| Formula | Space group | Theory | Result |
|---|---|---|---|
| ordered ZnSe0.75S0.25 | P-43m, cubic | r²SCAN+rVV10 | calculated density 5.09 g/cm³; signed distance to the hull of all other phases (positive above) 7 meV atom⁻¹; cohesion energy 3.08 eV per atom |
| LiCo8Ni23 | P4/mmm | r2SCAN | calculated density 8.89 g/cm³; signed distance to the hull of all other phases (positive above) 38 meV atom⁻¹; cohesion energy 4.55 eV per atom; DOS at E_F 1.15 per eV per atom |